Simulation summary

The reaction Cl* + H* → HCl(g) (recombinative desorption) at neighbouring atoms of two dimers in one row (Ge-Cl and Si-H) on otherwise clean Ge(001)-2×1 (2.56 nm² cell) was studied in rev-vdW-DF2//r²SCAN+rVV10 (remark: r2SCAN+rVV10 missed its lab check on barriers; no saddle was found), where its ΔE‡ equals 1.83 eV.

Within r2SCAN meta-GGA, an O atom (bonded to 1 In, 1 Ga and 1 Zn; 3.33 Å from the defect) at interstitial H (charge -1; as H on metal; nearest metals Ga at 1.6 Å, Zn at 3.1 Å, Zn at 3.2 Å, Ga at 3.2 Å and Zn at 3.3 Å) in a-InGaZnO4 (low density, 5.24 g/cc) (remark: such values missed their lab check; a learned potential made the glass; usually not the lowest form at this charge) is found to have a C_Q(¹⁷O) of 4.48 MHz and an electric-field-gradient (EFG) asymmetry η of 0.12.